Simulation summary

r2SCAN+rVV10 run on Hg2AgAlTe4 (I-42m) finished: volume per atom = 33 Å^3/atom
TPSS run on SrPd2Si2 (I4/mmm) finished: volume per atom = 18 Å^3/atom